Simulation summary

phonons at Γ and the response to a field (r2SCAN+rVV10) run on rock-salt CaSe (space group Fm-3m), temperature: 300, carriers: holes, doping: 19 finished: AMSET input static dielectric constant ε_0 = 10.7, effective polar optical phonon energy = 33 meV
phonons at Γ and the response to a field (r2SCAN+rVV10) run on K2CuVTe4 (space group Fddd), temperature: 300, carriers: electrons, doping: 19 finished: AMSET input static dielectric constant ε_0 = 14.2, effective polar optical phonon energy = 13 meV